First-principles data

r²SCAN predicts that F segregated to the coincidence interface between Cu(111) and C-terminated 3C-SiC(-1-1-1) (solute replacing Cu, d = 3.0 Å from the interface plane, solute density 1/0.72 nm⁻², coincidence cell 13:9, twist 13.9°, ε(SiC) = -1.4%, -1.4%) (remark: not checked against measurements; an idealized interface, with no sites tried inside the SiC) has a solute segregation energy, referenced to a substitutional site in bulk Cu (negative values favour segregation) of -0.06 eV.
LAK on r²SCAN geometries predicts that an O atom (bonded to 2 In and 2 Zn; to 3 In and 1 Zn without the defect; 3.28 Å from the defect) at an O vacancy (charge 0; the missing O was bonded to 1 In and 3 Zn; nearest metals Zn at 1.6 Å, Zn at 1.8 Å, Zn at 1.8 Å, In at 2.6 Å and Zn at 3.1 Å) in amorphous In-Zn-O with In:Zn = 1:3 (remark: such values missed their lab check; a learned potential made the glass; the sign means little, as η is near 1) has an electric quadrupole coupling constant C_Q of the O-17 nucleus of -2.58 MHz.
DD-r²SCAN + one-dimensional multiphonon theory with HSE06 coupling predicts that a substitutional tungsten impurity at the hafnium site paired with hydrogen at an interstitial site (W_Hf–Hᵢ) in HZO in Pc (M_tot = 1 μ_B at q = 0, M_tot = 2 μ_B at q = -1, metastable state at q = 0) (remark: such values missed their lab check badly, and real capture can be far faster) has a direct NMP electron capture cross section, 300 K, charge state 0 of 4.9e-17 cm².
r²SCAN gives an In atom (bonded to 5 O; 3.14 Å from the defect) at interstitial H (charge -1; as a hydroxyl; nearest metals Ga at 2.4 Å, Ga at 2.8 Å, Zn at 2.8 Å, In at 2.9 Å and In at 3.1 Å) in a-In–Ga–Zn–O with cation ratio In:Ga:Zn = 2:3:1 (remark: such values missed their lab check, which had only other elements; a learned potential made the glass; it may ionize in a larger cell; metals trap two of the electrons, and in HSE06 such forms are almost never as stable as charge +1; includes a lasting rearrangement of the glass) a ¹¹⁵In NMR quadrupolar coupling parameter C_Q of 129 MHz and an EFG asymmetry parameter η of 0.18.
r²SCAN on r²SCAN+rVV10 geometries predicts that a surface O atom (bonded to 3 Mg, and to B of the adsorbate; 0.3 Å above the adsorbate-free surface's top heavy atom) beside intact adsorbed BCl3 on hydroxylated MgO(111) surface with 13.1 bridging OH groups per nm² (coverage 1.09 × 10¹⁴ cm⁻²) (remark: a bond of the surface opens) has a Bader atomic charge q(O) in the electronic ground state of -1.63 e and a QTAIM charge of O in the presence of the core hole, including the hole's charge of -0.93 e.
rev-vdW-DF2 gives adsorbed CH₃CH₂I → adsorbed CH₃CHI + adsorbed H on Ir(111) bearing 2.5 Me-amd ligands per nm² (1.61 nm² cell, Me-amd: N,N'-dimethylacetamidinate) (remark: not checked against measurements) a reaction energy with each species adsorbed separately of -0.31 eV.
HSE06-D3(BJ)//r²SCAN+rVV10 with a ωB97M-V cluster correction gives the reaction O-Ta(NMe2)4* + H2O2 → O-Ta(NMe2)3(OOH)* + HNMe2 (co-reactant's ligand exchange; following O-H* + Ta(NMe2)5 → O-Ta(NMe2)4* + HNMe2; the grafted Ta is bonded to one O of the surface) on α-cristobalite SiO2(101) with 4.9 single silanols per nm² (1.63 nm² cell) (remark: not checked against measurements) an energy change on reactant adsorption (adsorbed minus separated) of -0.72 eV, an E(separated products) − E(separated reactants) of -0.46 eV, a relative energy of the adsorbed product state before desorption (separated reactants = 0) of -1.73 eV and an energy change on desorption of the product molecule (adsorbed → gas) of 1.27 eV.
r²SCAN molecular dynamics gives the recoil ejection of GeCl from the surface of Si₀.₅Ge₀.₅(100)-(2×1) with one H on each dimer atom, then H replaced by Cl at 4.9 per nm² (kick along the outward normal to the group GeCl as a whole, which has 2 Ge-Si and 1 Ge-Ge bonds to the surface and whose Ge lies 2.10 Å below the highest atom, 1.22 nm² cell at 0 K, one trajectory after a recoil of 7.221 eV) a surface-normal KE of GeCl at 185.59 fs of 0.48 eV.
r²SCAN predicts that a Zn atom (bonded to 4 O; 2.31 Å from the defect) at an O vacancy holding two H (charge +2; as one H on metal and a hydroxyl; the missing O was bonded to 4 In; nearest metals In at 2.2 Å, In at 2.2 Å, In at 2.5 Å, Zn at 3.0 Å and In at 3.1 Å) in a-In–Ga–Zn–O with cation ratio In:Ga:Zn = 2:1:3 (remark: such values missed their lab check; a learned potential made the glass; includes a lasting rearrangement of the glass) has an electric quadrupole interaction constant C_Q(⁶⁷Zn) of 24.0 MHz and an EFG asymmetry parameter η of 0.52.
r²SCAN+rVV10 on rev-vdW-DF2 geometries predicts that an ordered monolayer of the thiol C8H18S (R-SH → RS* + ½ H2, R = octyl) on bare β-Mo2N(001) (remark: this kind of calculation missed its lab check; r2SCAN+rVV10's magnetism here may be an artefact) has a grafting density σ with the lower energy per molecule (tested at 3.69 and 5.54) of 3.69 molecules/nm².
harmonic transition-state theory on RPBE//rev-vdW-DF2 predicts that the reaction Ru(CH2CHCH2)2(cod)* → Ru(cyclo[CCH2CH2CHCHCH2CH2CH])(CH2CHCH2)2* + H* on Ru(0001) precovered with 7.5 CO per nm² (1.59 nm² cell, cod: 1,5-cyclooctadiene) (remark: the barrier may be too high, as the path starts above the reactants' lowest state; may be too fast, as any rise to the separated fragments isn't counted; the reactant is unbound in this method, so this means little) has a lg(k_fwd/s⁻¹) at 200 °C of -10.1, a lg(k_fwd/s⁻¹) at 300 °C of -6.1 and a lg(k_fwd/s⁻¹) at 400 °C of -3.3.
B2GP-PLYP-D3(BJ)//ωB97X-D3(BJ) gives gaseous MoCl(NCMe)2⁺ (quintet, rearranged, cation of: bis(acetonitrile)chloromolybdenum) an electronic energy difference (triplet minus quintet) of 0.31 eV.